Computed values

We ran r2SCAN+rVV10 on Fe(110) [Im-3m] on a MgB7(010) [Imma] substrate and found that its minimum interfacial distance is 2.28 Å and its interfacial dipole energy is 1.31 eV.
When MoO2(100) [P4_2/mnm] on an InTaO4(010) [P2/c] substrate is calculated with r2SCAN+rVV10, the minimum interfacial distance is 2.04 Å and the interfacial dipole energy is 1.16 eV.
When P63/mmc La(0001) on P63/mmc SrIn2P2(0001) is calculated with r2SCAN+rVV10, the minimum interfacial distance is 3.21 Å and the interfacial dipole energy is -0.782 eV.
We ran r2SCAN+rVV10 on P63/mmc Ti(0001) on P63/mmc MgMoN2(0001) and found that its minimum interfacial distance is 3.04 Å and its interfacial dipole energy is 1.24 eV.
When Fd-3m YRh2(111) on P-3m1 CaMg2N2(0001) is calculated with r2SCAN+rVV10, the minimum interfacial distance is 2.12 Å and the interfacial dipole energy is 0.228 eV.
When TaSb2(20-1) [C2/m] on a PbClF(001) [P4/nmm] substrate is calculated with r2SCAN+rVV10, the minimum interfacial distance is 3.38 Å and the interfacial dipole energy is -0.0191 eV.
When Bi12SiO20(100) [I23] on a SiO2(01-11) [P3_221] substrate is calculated with r2SCAN+rVV10, the minimum interfacial distance is 1.61 Å.
When Mo(100) [Im-3m] on a Ba3As2O8(01-12) [R-3m] substrate is calculated with r2SCAN+rVV10, the minimum interfacial distance is 2.11 Å and the interfacial dipole energy is 1.65 eV.
When C(0001) [P6_3/mmc] on an Ag4SiO4(101) [P4_2/n] substrate is calculated with r2SCAN+rVV10, the minimum interfacial distance is 2.39 Å and the interfacial dipole energy is -0.723 eV.
We ran r2SCAN+rVV10 on Pm-3m Ti3AlN(100) on P42/nmc HfO2(001) and found that its minimum interfacial distance is 1.99 Å and its interfacial dipole energy is -0.303 eV.
When MgF2(100) [P4_2/mnm] on a SiO2(01-11) [P3_221] substrate is calculated with r2SCAN+rVV10, the minimum interfacial distance is 1.62 Å.
We ran r2SCAN+rVV10 on TiC(100) [Fm-3m] on a ScAuSn(100) [F-43m] substrate and found that its minimum interfacial distance is 2.15 Å and its interfacial dipole energy is 0.378 eV.